Relaxed structures from a DFT study of N on O's site in HfZrO4 (Pc)

They can include metastable forms and reference structures, such as a clean host or a free molecule. Learned potentials proposed many of the starting structures, and made any amorphous part.

A periodic cell (Hf24NO95Zr24, charge +7), relaxed in HSE06:
144
Lattice="-5.2731 -10.1022 5.0861 -5.25 5.0511 -10.1482 5.2808 -5.0511 -10.1641" pbc="T T T"
Zr -0.085 -1.043 -17.708
O -1.329 -4.846 -16.581
O -1.353 0.201 -16.478
O -0.7 -2.177 -15.977
Hf -2.394 -6.243 -15.287
Hf 0.231 -3.903 -15.285
Hf -2.323 -1.266 -15.26
O -3.803 -5.286 -13.98
O -1.211 -4.842 -13.998
O -1.299 0.229 -13.912
O -4.482 -2.95 -13.565
O -1.878 -7.238 -13.463
O -1.959 -2.167 -13.461
O -4.543 -7.931 -13.369
O 0.675 -2.882 -13.437
Zr -5.375 -6.211 -12.687
Zr -0.191 -6.173 -12.682
Zr -2.745 -3.932 -12.747
Zr 2.416 -3.82 -12.703
Zr -0.182 -1.218 -12.687
Zr -2.724 -8.864 -12.628
O -3.938 -0.06 -12.483
Zr -2.336 1.508 -12.329
O -3.997 -10.257 -11.377
O -1.356 -9.925 -11.416
O 1.221 -5.237 -11.389
O -3.997 -5.149 -11.399
O -1.415 -4.862 -11.392
O 3.849 -4.797 -11.444
O -1.42 0.033 -11.312
O -3.677 -2.545 -11.132
O -3.36 -7.885 -10.856
O -5.987 -7.191 -10.875
O -0.737 -7.248 -10.905
O -0.796 -2.305 -10.865
O 1.884 -2.865 -10.848
O -3.479 2.189 -10.759
O -6.204 -2.191 -10.648
Hf -2.455 -11.279 -10.15
Hf -5.1 -8.892 -10.121
Hf 0.15 -8.916 -10.143
Hf -2.422 -6.247 -10.113
Hf 2.796 -6.141 -10.141
Hf -5.075 -3.917 -10.076
Hf 0.186 -3.907 -10.09
Hf -2.42 -1.302 -10.006
Hf -5.315 1.539 -9.745
O -3.914 -0.079 -9.095
O -6.614 0.078 -9.079
O -3.895 -10.302 -8.883
O -1.248 -9.904 -8.897
O -3.851 -5.22 -8.865
O 4.069 -4.869 -8.881
O -6.495 -4.8 -8.87
O -1.205 0.149 -8.86
O 1.481 -5.24 -8.794
O -1.19 -4.896 -8.801
O 3.599 -7.415 -8.558
O 0.754 -7.868 -8.38
O -7.208 -7.087 -8.403
O -4.449 -2.825 -8.404
O -1.904 -12.278 -8.332
O -4.596 -7.911 -8.345
O -1.917 -7.241 -8.318
O -1.892 -2.234 -8.325
O 0.699 -2.931 -8.227
O -7.171 -2.227 -8.109
O -4.45 2.276 -8.127
Zr -2.817 -8.955 -7.65
Zr -5.41 -1.186 -7.669
Zr -0.201 -11.27 -7.62
Zr 2.464 -8.923 -7.642
Zr -5.393 -6.188 -7.637
Zr 2.539 -3.83 -7.606
Zr -0.121 -1.169 -7.634
Zr -2.726 1.181 -7.615
Zr -0.141 -6.294 -7.544
Zr -8.063 -3.968 -7.506
Zr -2.778 -3.913 -7.532
O 1.269 -10.324 -6.362
O -1.412 -9.933 -6.373
O -3.993 -0.213 -6.424
O -4.063 -10.315 -6.346
O -4.054 -5.277 -6.303
O -9.33 -5.22 -6.294
O -6.652 -4.936 -6.292
O -1.379 0.197 -6.343
O 1.277 -5.258 -6.177
O -1.408 -4.872 -6.179
O -6.194 -7.488 -6.038
O -3.424 -7.931 -5.858
O 1.915 -7.9 -5.899
O -0.742 -2.112 -5.863
O -0.702 -12.292 -5.818
O -0.759 -7.299 -5.801
O -8.612 -2.886 -5.778
O -3.327 -2.866 -5.803
O 1.918 -2.811 -5.779
O -5.917 -2.185 -5.788
O -3.313 2.147 -5.742
Hf 0.181 -3.736 -5.355
Hf 0.187 -9.005 -5.15
Hf -2.437 -11.302 -5.097
Hf -5.076 -9.001 -5.068
Hf -2.508 -6.379 -5.074
Hf -2.489 -1.146 -5.101
Hf 0.197 -13.919 -5.018
Hf -7.704 -6.209 -4.952
Hf -5.053 -3.858 -5.047
O -3.86 -10.315 -3.833
O -1.205 -9.919 -3.84
O -9.049 -5.204 -3.754
O -3.591 -5.127 -3.787
O -6.34 -4.942 -3.786
O -3.871 -0.2 -3.82
O -1.277 0.234 -3.803
O -0.366 -5.004 -3.727
O -4.468 -7.848 -3.428
O -1.787 -2.276 -3.372
O -1.913 -12.269 -3.277
O -7.095 -7.277 -3.291
O -1.844 -7.217 -3.231
O 0.709 -3.171 -3.152
O -4.544 -2.825 -3.238
N 0.233 -4.363 -2.692
Zr -2.818 -8.972 -2.59
Zr -5.335 -6.263 -2.453
Zr -2.931 -3.687 -2.459
Zr -0.271 -1.016 -2.488
Zr -0.133 -6.789 -2.231
O -0.658 -4.43 -1.683
O -4.014 -10.305 -1.291
O -1.373 -9.836 -1.289
O -3.936 -5.221 -1.201
O -3.477 -7.947 -0.896
O -0.784 -2.057 -0.781
O -5.999 -7.246 -0.735
O -3.367 -2.823 -0.692
Hf -2.435 -11.199 -0.05
Hf -5.13 -8.968 -0.035
Hf -2.81 -6.546 0.362
O -3.941 -10.334 1.287
O -3.971 -5.179 1.336
O -4.361 -7.761 1.566

A periodic cell (Hf24NO95Zr24, charge +6, net moment 1 μB), relaxed in HSE06:
144
Lattice="-5.2731 -10.1022 5.0861 -5.25 5.0511 -10.1482 5.2808 -5.0511 -10.1641" pbc="T T T"
Zr -0.097 -1.049 -17.699
O -1.327 -4.84 -16.579
O -1.373 0.181 -16.466
O -0.704 -2.178 -15.963
Hf -2.39 -6.242 -15.297
Hf 0.227 -3.905 -15.288
Hf -2.348 -1.29 -15.234
O -3.81 -5.271 -13.985
O -1.214 -4.843 -14.001
O -1.301 0.233 -13.904
O -4.34 -2.816 -13.718
O -1.884 -7.234 -13.461
O -4.547 -7.929 -13.366
O 0.697 -2.882 -13.437
O -1.888 -2.182 -13.449
Zr -2.761 -3.923 -12.753
Zr -5.378 -6.209 -12.683
Zr -0.192 -6.172 -12.688
Zr 2.423 -3.822 -12.708
Zr -0.165 -1.216 -12.684
Zr -2.733 -8.86 -12.628
O -3.957 -0.084 -12.505
Zr -2.351 1.496 -12.334
O -4.005 -10.259 -11.373
O -1.362 -9.926 -11.422
O -3.983 -5.182 -11.415
O 1.23 -5.238 -11.394
O -1.402 -4.846 -11.398
O 3.857 -4.795 -11.443
O -1.414 0.04 -11.311
O -3.596 -2.549 -11.114
O -3.358 -7.893 -10.851
O -5.994 -7.213 -10.873
O -0.738 -7.243 -10.916
O 1.9 -2.864 -10.851
O -0.753 -2.279 -10.835
O -3.476 2.186 -10.751
O -6.204 -2.118 -10.521
Hf -2.456 -11.278 -10.151
Hf 0.148 -8.911 -10.154
Hf -5.109 -3.878 -10.152
Hf -5.108 -8.896 -10.114
Hf -2.432 -6.231 -10.126
Hf 2.8 -6.14 -10.143
Hf 0.193 -3.906 -10.092
Hf -2.4 -1.296 -9.999
Hf -5.312 1.538 -9.751
O -3.91 -0.077 -9.099
O -6.624 0.107 -9.061
O -3.89 -10.302 -8.878
O -1.251 -9.898 -8.903
O -3.861 -5.219 -8.885
O 4.069 -4.865 -8.875
O -6.516 -4.784 -8.878
O -1.194 0.162 -8.853
O 1.485 -5.233 -8.798
O -1.193 -4.891 -8.813
O 3.599 -7.402 -8.564
O 0.752 -7.859 -8.409
O -7.213 -7.087 -8.391
O -4.462 -2.831 -8.395
O -1.898 -12.276 -8.336
O -4.599 -7.909 -8.342
O -1.922 -7.234 -8.33
O -1.894 -2.224 -8.307
O 0.698 -2.932 -8.221
O -7.213 -2.187 -8.05
O -4.459 2.271 -8.121
Zr 2.471 -8.928 -7.666
Zr -5.397 -6.169 -7.658
Zr -5.412 -1.194 -7.686
Zr -0.201 -11.263 -7.621
Zr -2.813 -8.942 -7.649
Zr -0.141 -6.292 -7.555
Zr -2.798 -3.918 -7.554
Zr 2.54 -3.83 -7.597
Zr -0.117 -1.167 -7.63
Zr -2.73 1.182 -7.617
Zr -8.062 -3.965 -7.509
O 1.276 -10.321 -6.367
O -1.41 -9.933 -6.378
O -3.997 -0.214 -6.43
O -4.051 -10.304 -6.34
O -4.057 -5.276 -6.312
O -9.323 -5.223 -6.295
O -6.649 -4.929 -6.296
O -1.388 0.202 -6.342
O 1.266 -5.261 -6.177
O -1.413 -4.871 -6.192
O 1.929 -7.888 -5.97
O -6.196 -7.483 -6.037
O -3.419 -7.922 -5.852
O -0.694 -12.29 -5.819
O -0.762 -7.305 -5.833
O -8.607 -2.896 -5.758
O -3.323 -2.87 -5.802
O 1.914 -2.82 -5.777
O -5.909 -2.178 -5.775
O -0.736 -2.1 -5.849
O -3.314 2.149 -5.744
Hf 0.169 -3.742 -5.355
Hf 0.214 -8.985 -5.152
Hf -2.43 -11.297 -5.098
Hf -5.073 -8.99 -5.069
Hf -2.488 -6.38 -5.068
Hf -5.048 -3.857 -5.051
Hf -2.493 -1.148 -5.106
Hf 0.2 -13.922 -5.018
Hf -7.701 -6.207 -4.958
O -3.848 -10.313 -3.831
O -1.18 -9.91 -3.839
O -9.052 -5.207 -3.751
O -3.593 -5.135 -3.79
O -6.34 -4.942 -3.792
O -3.873 -0.203 -3.825
O -1.278 0.237 -3.803
O -0.419 -4.966 -3.74
O -4.48 -7.853 -3.416
O -1.798 -2.262 -3.362
O -1.916 -12.27 -3.281
O -7.105 -7.27 -3.287
O -1.84 -7.25 -3.248
O -4.542 -2.832 -3.234
O 0.707 -3.178 -3.143
N 0.207 -4.386 -2.695
Zr -2.799 -8.971 -2.59
Zr -5.337 -6.262 -2.459
Zr -2.92 -3.699 -2.463
Zr -0.269 -1.021 -2.494
Zr -0.106 -6.881 -2.189
O -0.665 -4.431 -1.675
O -4.031 -10.305 -1.284
O -1.418 -9.895 -1.278
O -3.94 -5.222 -1.206
O -3.463 -7.954 -0.887
O -0.775 -2.048 -0.777
O -5.996 -7.243 -0.735
O -3.356 -2.827 -0.698
Hf -2.454 -11.211 -0.038
Hf -5.131 -8.966 -0.037
Hf -2.807 -6.546 0.367
O -3.952 -10.34 1.289
O -3.985 -5.175 1.33
O -4.369 -7.768 1.571

A periodic cell (Hf24NO95Zr24, charge +7, net moment 2 μB), relaxed in HSE06:
144
Lattice="-5.2731 -10.1022 5.0861 -5.25 5.0511 -10.1482 5.2808 -5.0511 -10.1641" pbc="T T T"
Zr -0.11 -1.143 -17.72
O -1.329 -4.866 -16.596
O -1.383 0.2 -16.487
O -0.708 -2.187 -15.957
Hf 0.211 -3.855 -15.254
Hf -2.407 -6.169 -15.25
Hf -2.437 -1.191 -15.225
Hf -5.044 -8.84 -15.099
O -3.796 -5.263 -13.965
O -1.184 -4.841 -13.992
O -3.925 -0.11 -13.996
O -1.217 0.178 -13.949
O -1.873 -7.236 -13.47
O -4.493 -2.931 -13.516
O -4.511 -7.892 -13.362
O 0.721 -2.885 -13.439
O -1.94 -2.164 -13.428
Zr -5.392 -6.187 -12.671
Zr -0.184 -6.17 -12.675
Zr -2.757 -3.889 -12.719
Zr 2.45 -3.847 -12.679
Zr -0.158 -1.211 -12.689
Zr -2.724 1.133 -12.651
Zr -2.727 -8.895 -12.64
O -4.017 -10.278 -11.387
O -1.393 -9.935 -11.374
O -4.026 -5.175 -11.395
O 1.217 -5.23 -11.413
O 3.86 -4.851 -11.402
O -1.418 -4.85 -11.391
O -4.051 -0.075 -11.358
O -1.426 0.169 -11.403
O -3.587 -2.65 -11.095
O -3.373 2.317 -10.957
O -3.382 -7.88 -10.87
O -0.764 -7.254 -10.91
O -6.007 -7.223 -10.865
O 1.902 -2.844 -10.883
O -0.774 -2.224 -10.877
O -6.139 -2.11 -10.783
Hf -2.457 -11.296 -10.137
Hf -5.098 -8.938 -10.139
Hf 0.081 -8.908 -10.058
Hf -2.469 -6.221 -10.13
Hf 2.805 -6.198 -10.111
Hf -5.094 -3.878 -10.111
Hf 0.179 -3.878 -10.127
Hf -2.45 -1.182 -10.124
Hf -5.002 1.312 -10.056
O -6.512 0.124 -9.176
O -3.855 -10.312 -8.88
O -1.24 -9.95 -8.852
O -3.847 -5.196 -8.884
O 1.453 -5.21 -8.904
O -6.485 -4.866 -8.852
O 4.096 -4.872 -8.885
O -3.805 -0.124 -8.86
O -1.175 0.173 -8.884
O -1.209 -4.871 -8.81
O -1.844 -12.354 -8.372
O -1.937 -7.264 -8.374
O -7.302 -7.243 -8.35
O 3.395 -7.243 -8.382
O -4.483 -2.827 -8.386
O -1.911 -2.201 -8.36
O -4.586 -7.929 -8.35
O 0.693 -7.895 -8.33
O 0.735 -2.882 -8.321
O -4.493 2.228 -8.334
O -7.103 -2.207 -8.171
Zr 2.546 -3.87 -7.677
Zr -0.116 -1.183 -7.652
Zr -5.355 -1.126 -7.69
Zr -0.163 -11.28 -7.592
Zr -2.813 -8.962 -7.631
Zr 2.484 -8.869 -7.613
Zr -5.43 -6.273 -7.595
Zr -0.181 -6.282 -7.596
Zr -2.769 -3.887 -7.599
Zr -2.733 1.201 -7.586
Zr -8.008 -3.907 -7.529
O 1.285 -5.281 -6.421
O -4.064 -10.305 -6.334
O 1.255 -10.303 -6.335
O -1.412 -9.941 -6.347
O -4.038 -5.248 -6.339
O -9.3 -5.117 -6.254
O -6.652 -4.872 -6.284
O -3.994 -0.196 -6.342
O -1.372 0.183 -6.341
O -1.411 -4.868 -6.128
O -0.688 -12.306 -5.822
O -3.373 -7.948 -5.849
O 1.918 -7.914 -5.836
O -5.997 -7.273 -5.829
O -0.755 -7.281 -5.837
O -8.562 -2.811 -5.781
O -3.351 -2.817 -5.798
O 1.921 -2.822 -5.844
O -5.868 -2.211 -5.812
O -0.75 -2.219 -5.835
O -3.35 2.18 -5.805
Hf 0.314 -3.907 -5.306
Hf -2.455 -11.267 -5.071
Hf -5.096 -8.952 -5.082
Hf 0.185 -8.959 -5.126
Hf -2.512 -6.374 -5.077
Hf -5.073 -3.946 -5.052
Hf -2.465 -1.086 -5.144
Hf -7.675 -6.214 -5.005
O -3.816 -10.271 -3.8
O -1.194 -9.893 -3.811
O -9.044 -5.195 -3.754
O -3.75 -5.193 -3.792
O -3.803 -0.218 -3.797
O -1.215 0.087 -3.784
O -6.386 -4.897 -3.75
O -4.453 -7.858 -3.372
N -0.76 -3.509 -3.409
O -1.872 -12.287 -3.309
O -7.132 -7.261 -3.287
O -1.784 -7.088 -3.273
O -4.529 -2.803 -3.273
O -1.722 -2.527 -3.328
O 0.454 -2.882 -3.204
Zr -2.754 -8.882 -2.577
Zr -5.415 -6.312 -2.482
O -1.063 -4.447 -2.465
Zr -0.12 -0.958 -2.363
Zr 0.075 -6.512 -2.297
Zr -3.153 -3.857 -2.335
O -1.392 -9.861 -1.253
O -4.029 -10.312 -1.25
O -4.039 -5.265 -1.159
O -3.425 -7.949 -0.84
O -6.018 -7.299 -0.759
O -0.788 -2.21 -0.782
O -3.443 -2.836 -0.636
Hf -2.451 -11.22 0.004
Hf -5.091 -8.966 -0.01
Hf -2.721 -6.492 0.338
O -3.874 -10.273 1.337
O -3.909 -5.16 1.347
O -4.339 -7.747 1.595

A periodic cell (Hf24NO95Zr24, charge +5), relaxed in HSE06:
144
Lattice="-5.2731 -10.1022 5.0861 -5.25 5.0511 -10.1482 5.2808 -5.0511 -10.1641" pbc="T T T"
Zr -0.108 -1.136 -17.721
O -1.334 -4.846 -16.598
O -1.373 0.203 -16.487
O -0.703 -2.181 -15.949
Hf -2.395 -6.217 -15.269
Hf 0.211 -3.864 -15.258
Hf -2.437 -1.182 -15.228
Hf -5.042 -8.829 -15.112
O -3.804 -5.27 -13.968
O -1.19 -4.839 -13.996
O -3.923 -0.111 -13.992
O -1.214 0.182 -13.95
O -1.88 -7.229 -13.453
O -4.496 -2.934 -13.517
O -4.525 -7.903 -13.357
O 0.713 -2.891 -13.44
O -1.946 -2.162 -13.427
Zr -5.39 -6.191 -12.667
Zr -0.188 -6.167 -12.68
Zr -2.762 -3.902 -12.731
Zr 2.447 -3.857 -12.69
Zr -0.162 -1.211 -12.693
Zr -2.729 -8.891 -12.641
Zr -2.729 1.136 -12.649
O -4.015 -10.276 -11.388
O -1.385 -9.937 -11.382
O -4.016 -5.174 -11.398
O 1.221 -5.235 -11.419
O -1.416 -4.848 -11.394
O 3.857 -4.847 -11.407
O -4.054 -0.079 -11.354
O -1.427 0.167 -11.404
O -3.587 -2.652 -11.097
O -3.354 -7.895 -10.857
O -0.739 -7.245 -10.902
O 1.892 -2.849 -10.888
O -0.779 -2.223 -10.878
O -3.352 2.295 -10.925
O -5.977 -7.196 -10.85
O -6.138 -2.107 -10.79
Hf -2.454 -11.293 -10.143
Hf -5.09 -8.913 -10.144
Hf 0.088 -8.9 -10.063
Hf -2.464 -6.228 -10.127
Hf 2.813 -6.198 -10.109
Hf -5.091 -3.883 -10.11
Hf 0.181 -3.878 -10.128
Hf -2.454 -1.183 -10.121
Hf -4.998 1.313 -10.047
O -6.518 0.125 -9.175
O -3.851 -10.313 -8.88
O -1.236 -9.949 -8.857
O -3.845 -5.196 -8.885
O 1.454 -5.209 -8.907
O -6.486 -4.865 -8.856
O 4.093 -4.871 -8.885
O -3.807 -0.128 -8.852
O -1.178 0.177 -8.882
O -1.203 -4.873 -8.812
O -1.857 -12.35 -8.375
O -1.939 -7.259 -8.362
O 3.386 -7.236 -8.367
O -4.5 -2.833 -8.384
O -1.919 -2.198 -8.364
O -4.587 -7.929 -8.34
O 0.691 -7.897 -8.329
O -7.306 -7.239 -8.338
O 0.731 -2.886 -8.32
O -4.502 2.221 -8.314
O -7.124 -2.207 -8.18
Zr 2.547 -3.867 -7.67
Zr -0.167 -11.287 -7.59
Zr -2.813 -8.959 -7.632
Zr 2.482 -8.871 -7.614
Zr -5.43 -6.263 -7.594
Zr -0.182 -6.274 -7.589
Zr -2.774 -3.875 -7.568
Zr -0.121 -1.192 -7.634
Zr -5.367 -1.149 -7.649
Zr -2.733 1.196 -7.584
Zr -8.025 -3.906 -7.525
O -1.419 -9.944 -6.35
O 1.289 -5.28 -6.419
O -4.071 -10.302 -6.336
O 1.253 -10.303 -6.343
O -4.048 -5.252 -6.34
O -9.302 -5.141 -6.257
O -6.656 -4.865 -6.295
O -3.989 -0.198 -6.342
O -1.38 0.177 -6.34
O -1.393 -4.885 -6.143
O -0.714 -12.301 -5.822
O -3.366 -7.952 -5.84
O 1.919 -7.912 -5.833
O -5.987 -7.267 -5.823
O -0.752 -7.29 -5.833
O -3.333 -2.86 -5.802
O -8.614 -2.829 -5.792
O 1.952 -2.841 -5.838
O -5.928 -2.169 -5.797
O -0.711 -2.191 -5.841
O -3.349 2.182 -5.801
Hf 0.313 -3.874 -5.32
Hf -2.465 -1.15 -5.164
Hf -2.462 -11.278 -5.073
Hf -5.099 -8.951 -5.08
Hf 0.186 -8.968 -5.127
Hf -2.513 -6.367 -5.082
Hf -5.072 -3.867 -5.085
Hf -7.668 -6.209 -5.01
O -3.82 -10.269 -3.804
O -1.198 -9.892 -3.813
O -9.045 -5.199 -3.757
O -3.749 -5.191 -3.794
O -6.382 -4.88 -3.764
O -3.802 -0.226 -3.805
O -1.22 0.087 -3.785
O -4.457 -7.857 -3.367
N -0.746 -3.52 -3.418
O -1.882 -12.279 -3.3
O -7.136 -7.251 -3.28
O -1.786 -7.082 -3.273
O -4.52 -2.792 -3.274
O -1.708 -2.518 -3.319
O 0.469 -2.886 -3.185
Zr -2.757 -8.888 -2.579
Zr -5.417 -6.293 -2.5
O -1.06 -4.448 -2.458
Zr -0.129 -0.966 -2.372
Zr 0.075 -6.509 -2.304
Zr -3.144 -3.858 -2.35
O -4.015 -10.304 -1.26
O -1.389 -9.855 -1.257
O -4.036 -5.261 -1.167
O -3.421 -7.95 -0.835
O -6.013 -7.298 -0.764
O -0.767 -2.19 -0.748
O -3.42 -2.847 -0.635
Hf -2.44 -11.24 -0.005
Hf -5.097 -8.974 -0.015
Hf -2.715 -6.487 0.328
O -3.877 -10.278 1.332
O -3.91 -5.165 1.342
O -4.366 -7.758 1.596

A periodic cell (Hf24NO95Zr24, charge +4, net moment 1 μB), relaxed in HSE06:
144
Lattice="-5.2731 -10.1022 5.0861 -5.25 5.0511 -10.1482 5.2808 -5.0511 -10.1641" pbc="T T T"
Zr -0.113 -1.144 -17.722
O -1.348 -4.853 -16.561
O -1.377 0.204 -16.491
O -0.703 -2.186 -15.947
Hf 0.202 -3.877 -15.253
Hf -2.402 -6.212 -15.248
Hf -2.437 -1.185 -15.233
Hf -5.034 -8.829 -15.129
O -3.809 -5.253 -13.96
O -1.183 -4.853 -13.978
O -1.209 0.178 -13.952
O -4.514 -2.912 -13.484
O -4.532 -7.901 -13.359
O -1.883 -7.234 -13.441
O 0.702 -2.899 -13.432
O -1.947 -2.159 -13.422
Zr -5.396 -6.19 -12.669
Zr -0.166 -6.206 -12.681
Zr -2.758 -3.892 -12.71
Zr 2.448 -3.859 -12.689
Zr -0.158 -1.211 -12.69
Zr -2.729 1.137 -12.665
Zr -2.745 -8.894 -12.639
O -4.035 -10.275 -11.383
O -1.428 -9.942 -11.383
O 1.233 -5.25 -11.423
O -4.008 -5.199 -11.394
O -1.404 -4.854 -11.388
O 3.868 -4.843 -11.407
O -4.063 -0.089 -11.371
O -1.428 0.171 -11.409
O -3.498 -2.711 -11.033
O -5.966 -7.193 -10.852
O -0.732 -7.249 -10.887
O 1.901 -2.859 -10.876
O -0.747 -2.212 -10.87
O -3.35 2.295 -10.943
O -3.35 -7.901 -10.846
O -6.034 -2.151 -10.774
Hf -2.47 -11.298 -10.135
Hf -5.094 -8.906 -10.138
Hf 0.078 -8.917 -10.065
Hf -2.456 -6.229 -10.126
Hf 2.82 -6.213 -10.115
Hf -5.066 -3.896 -10.104
Hf 0.183 -3.888 -10.132
Hf -2.449 -1.191 -10.123
Hf -4.99 1.308 -10.062
O -6.464 0.184 -9.06
O -3.858 -10.307 -8.874
O -1.236 -9.956 -8.855
O -3.827 -5.207 -8.866
O 1.455 -5.221 -8.921
O -6.467 -4.871 -8.857
O 4.098 -4.876 -8.894
O -3.801 -0.135 -8.865
O -1.177 0.18 -8.883
O -1.194 -4.881 -8.811
O -1.933 -7.266 -8.352
O 3.375 -7.233 -8.357
O -4.51 -2.847 -8.357
O -1.916 -2.196 -8.362
O -1.913 -12.323 -8.348
O -4.585 -7.925 -8.329
O 0.69 -7.93 -8.313
O -7.285 -7.25 -8.348
O 0.725 -2.899 -8.31
O -7.184 -2.158 -8.276
O -4.498 2.231 -8.332
Zr 2.557 -3.873 -7.69
Zr -5.401 -1.163 -7.652
Zr -0.155 -11.306 -7.587
Zr -2.811 -8.964 -7.627
Zr 2.483 -8.902 -7.619
Zr -5.43 -6.251 -7.583
Zr -0.175 -6.289 -7.593
Zr -2.77 -3.868 -7.562
Zr -8.02 -3.843 -7.559
Zr -0.118 -1.181 -7.637
Zr -2.743 1.191 -7.589
O 1.301 -5.291 -6.441
O -4.07 -10.298 -6.331
O 1.246 -10.298 -6.339
O -1.42 -9.933 -6.341
O -4.043 -5.249 -6.319
O -9.289 -5.144 -6.256
O -6.66 -4.856 -6.304
O -4.003 -0.2 -6.35
O -1.381 0.188 -6.344
O -1.387 -4.882 -6.156
O 1.974 -2.825 -5.872
O -0.708 -2.179 -5.867
O -0.713 -12.282 -5.789
O -3.369 -7.947 -5.828
O 1.919 -7.918 -5.82
O -5.986 -7.259 -5.809
O -0.746 -7.276 -5.816
O -3.33 -2.857 -5.793
O -8.602 -2.826 -5.773
O -5.944 -2.182 -5.806
O -3.359 2.178 -5.802
Hf 0.336 -3.855 -5.372
Hf -2.463 -1.141 -5.168
Hf -2.459 -11.273 -5.073
Hf 0.186 -8.958 -5.112
Hf -5.103 -8.946 -5.073
Hf -2.519 -6.354 -5.087
Hf -5.059 -3.856 -5.053
Hf -7.676 -6.192 -5.028
O 1.343 -5.131 -3.877
O -3.822 -10.27 -3.8
O -1.209 -9.884 -3.803
O -9.051 -5.198 -3.756
O -3.74 -5.209 -3.773
O -6.396 -4.878 -3.768
O -3.803 -0.231 -3.811
O -1.227 0.091 -3.793
N -0.723 -3.444 -3.525
O -1.707 -2.491 -3.36
O -1.888 -12.273 -3.296
O -4.482 -7.875 -3.329
O -7.155 -7.249 -3.281
O -1.822 -7.098 -3.269
O 0.492 -2.826 -3.26
O -4.509 -2.835 -3.228
Zr -2.774 -8.893 -2.553
O -1.01 -4.427 -2.601
Zr -5.446 -6.284 -2.504
Zr -0.111 -0.943 -2.385
Zr 0.005 -6.453 -2.328
Zr -3.042 -3.932 -2.292
O -4.015 -10.28 -1.259
O -1.386 -9.856 -1.254
O -4.148 -5.263 -1.157
O -3.393 -7.928 -0.758
O -0.773 -2.212 -0.783
O -6.02 -7.292 -0.736
O -3.402 -2.876 -0.608
Hf -2.434 -11.231 -0.002
Hf -5.094 -8.948 0.016
Hf -2.589 -6.298 0.102
O -3.847 -10.293 1.321
O -3.883 -5.219 1.323
O -4.55 -7.926 1.793
